Calculated properties

At the r2SCAN+rVV10 and r2SCAN level, Re2O5(SO4)2 [Pba2] (remark: signs depend on the cell's orientation) shows a piezoelectric strain tensor component d<sub>15</sub> of 7.3 pC/N, a piezoelectric strain tensor component d<sub>24</sub> of -0.6 pC/N, a piezoelectric strain tensor component d<sub>31</sub> of -3.3 pC/N, a piezoelectric strain tensor component d<sub>32</sub> of -0.5 pC/N and a piezoelectric strain tensor component d<sub>33</sub> of 10.6 pC/N.
According to DFT (r2SCAN), SrCa<sub>2</sub>WO<sub>6</sub> [R3] (remark: signs depend on the cell's orientation) has a piezoelectric strain tensor component d<sub>11</sub> of -0.1 pC/N, a piezoelectric strain tensor component d<sub>14</sub> of 3.8 pC/N, a piezoelectric strain tensor component d<sub>15</sub> of -11.9 pC/N, a piezoelectric strain tensor component d<sub>22</sub> of -1.9 pC/N, a piezoelectric strain tensor component d<sub>31</sub> of 0.4 pC/N and a piezoelectric strain tensor component d<sub>33</sub> of -6.0 pC/N.
At the r2SCAN+rVV10 and r2SCAN level, ZnInAlSe<sub>4</sub> [I-4] (remark: signs depend on the cell's orientation) shows a piezoelectric strain tensor component d<sub>14</sub> of -5.1 pC/N, a piezoelectric strain tensor component d<sub>15</sub> of 2.1 pC/N, a piezoelectric strain tensor component d<sub>31</sub> of 1.6 pC/N and a piezoelectric strain tensor component d<sub>36</sub> of -7.7 pC/N.
At the DFT (r2SCAN) level, magnesium sulfide [P6<sub>3</sub>mc] (remark: signs depend on the cell's orientation) shows a piezoelectric strain tensor component d<sub>15</sub> of -9.6 pC/N, a piezoelectric strain tensor component d<sub>31</sub> of -3.4 pC/N and a piezoelectric strain tensor component d<sub>33</sub> of 7.2 pC/N.
At the DFT (r2SCAN) level, CuAl<sub>5</sub>Se<sub>8</sub> [C2] (remark: signs depend on the cell's orientation) shows a piezoelectric strain tensor component d<sub>34</sub> of -1.7 pC/N and a piezoelectric strain tensor component d<sub>36</sub> of 0.2 pC/N.
According to r2SCAN+rVV10 and r2SCAN, Ga<sub>2</sub>GeTe [I-42d] (remark: signs depend on the cell's orientation) has a piezoelectric strain tensor component d<sub>14</sub> of 7.6 pC/N and a piezoelectric strain tensor component d<sub>36</sub> of 8.5 pC/N.
According to DFT (r2SCAN), half-Heusler TiIrAs (remark: signs depend on the cell's orientation) has a piezoelectric strain tensor component d<sub>14</sub> of -4.8 pC/N.
At the DFT (r2SCAN) level, CuAl<sub>5</sub>S<sub>8</sub> [F-43m] (remark: signs depend on the cell's orientation) shows a piezoelectric strain tensor component d<sub>14</sub> of -0.8 pC/N.
According to DFT (r2SCAN), Sr<sub>3</sub>CaSn<sub>4</sub>O<sub>12</sub> [Pm] (remark: signs depend on the cell's orientation) has a piezoelectric strain tensor component d<sub>11</sub> of -0.9 pC/N, a piezoelectric strain tensor component d<sub>12</sub> of 1.0 pC/N, a piezoelectric strain tensor component d<sub>13</sub> of -0.1 pC/N, a piezoelectric strain tensor component d<sub>15</sub> of -1.1 pC/N, a piezoelectric strain tensor component d<sub>24</sub> of -1.5 pC/N and a piezoelectric strain tensor component d<sub>26</sub> of -1.3 pC/N.
At the r2SCAN+rVV10 and r2SCAN level, SbPS [P1] (remark: signs depend on the cell's orientation) shows a piezoelectric strain tensor component d<sub>31</sub> of -10.0 pC/N, a piezoelectric strain tensor component d<sub>32</sub> of -2.7 pC/N, a piezoelectric strain tensor component d<sub>33</sub> of 14.6 pC/N, a piezoelectric strain tensor component d<sub>34</sub> of 15.9 pC/N, a piezoelectric strain tensor component d<sub>35</sub> of -4.2 pC/N and a piezoelectric strain tensor component d<sub>36</sub> of -7.9 pC/N.
According to DFT (r2SCAN), BaCa<sub>2</sub>Y<sub>6</sub>O<sub>12</sub> [P-6] (remark: signs depend on the cell's orientation) has a piezoelectric strain tensor component d<sub>11</sub> of -0.4 pC/N and a piezoelectric strain tensor component d<sub>22</sub> of 1.7 pC/N.
According to DFT (r2SCAN), La<sub>3</sub>Y<sub>13</sub>O<sub>24</sub> [C2] (remark: signs depend on the cell's orientation) has a piezoelectric strain tensor component d<sub>34</sub> of 0.7 pC/N and a piezoelectric strain tensor component d<sub>36</sub> of 0.0 pC/N.